In solute at the CSL-matched Mo(110)‖Ru(0001) interface, one solute atom per 1.05 nm², with Ru strained 3% and 0.9% to fit a 15:16 surface-cell match at 24.7° rotation by RPBE (remark: the same calculation in r2SCAN missed its lab check; an idealized interface, with no sites tried inside the Ru) → Rice-Wang embrittlement energy per solute atom, signed negative for embrittlers and positive for cohesion enhancers, solute ending up on the Ru fracture surface -1.48 eV
individual Au atom on the (110) surface of Al by transition-state theory on r2SCAN+rVV10 (remark: this method missed its lab check on barriers; the prefactor is assumed, and may be tenfold off) → site-exchange rate per path with a top-layer atom, 25 °C 29000 s⁻¹, site-exchange rate per path with a top-layer atom, 100 °C 1.1e+06 s⁻¹, site-exchange rate per path with a top-layer atom, 250 °C 7.2e+07 s⁻¹, site-exchange rate per path with a top-layer atom, 400 °C 7.2e+08 s⁻¹
interstitial H near the interface of amorphous Al2O3 on SnO(001), 4.9 Å into the amorphous Al2O3 from interface 2, bonded to 1 O at charge +1, bonded to 2 Al at charge -1 by HSE06+D3(BJ) (remark: one site in one model; one charge is only metastable; its depth differs with its charge; this method missed its lab check; includes rebonding) → mass-weighted structural difference between the equilibrium geometries in charge states +1 and -1 10.0 amu^½ Å
gaseous 1,2,4,5-C6H2F4, name: 1,2,4,5-tetrafluorobenzene by CCSD(T)//ωB97X-D3(BJ) → first vertical ionization energy 9.69 eV, adiabatic ionization energy (AIE) 9.33 eV
surface step IrCl(CO)$_{3}$(ads) → IrCl(CO)$_{2}$(ads) + CO(ads) on Al/Ir-terminated IrAl(110) with a preadsorbed CH$_{3}$CH(CH$_{2}$)CH$_{3}$ coverage of 2.0 nm⁻², cell cross-section 1.02 nm^2 by RPBE//rev-vdW-DF2 (remark: the clean surface's value is doubtful; further bonds break past the saddle) → transition-state energy relative to that on the clean surface, both referenced to the gas phase 0.37 eV
manganese-doped wurtzite ZnO (33.3% of cation sites), stress-free, single Zn$_{32}$Mn$_{16}$O$_{48}$ special quasirandom structure, collective polarization reversal through the hexagonal-BN-like intermediate by r2SCAN+rVV10 (remark: not checked against measurements; an electronic state is unsure; a structure has almost no gap, so the k-mesh may be too coarse) → polarisation switching barrier 72.3 meV per formula unit, total energy change on polarization reversal with the dopant configuration frozen 0.1 meV per formula unit
aqueous Hf–N bond scission via acid hydrolysis with H$_{3}$O⁺ in a HfF$_{3}$-NH$_{2}$ cluster representing the oxidized surface of hafnium nitride, 3 extra explicit H2O, [etchant] = 1 M, hydrolysis pathway by ωB97M-V/SMD//B3LYP-D4 (remark: this method missed its lab check; the change with temperature is unreliable; the metal has fewer neighbors than in many solids, so may react far more easily than its film; the metal may hold too few waters; ωB97M-V's barriers on metals are below measured ones) → overall free-energy barrier ΔG‡ (80 °C, largest climb from the reactants or any earlier minimum) 43.2 kJ/mol, decadic logarithm of the Eyring–Polanyi rate per bond in s⁻¹ at 80 °C with etchant at 1 mol dm⁻³ 6.5, overall free-energy barrier ΔG‡ (160 °C, largest climb from the reactants or any earlier minimum) 43.1 kJ/mol, decadic logarithm of the Eyring–Polanyi rate per bond in s⁻¹ at 160 °C with etchant at 1 mol dm⁻³ 7.8
five-coordinate site of α-AlF$_{3}$(01-12), reaction Al* + 3 F* + 2 PEt3(g) → Al vacancy + AlF3(PEt3)2(g) at a top Al atom (originally bonded to 5 F), 1.92 nm^2 surface supercell by RPBE//r2SCAN+rVV10 (remark: not checked against measurements) → overall reaction energy, normalised to the number of atoms removed 1.69 eV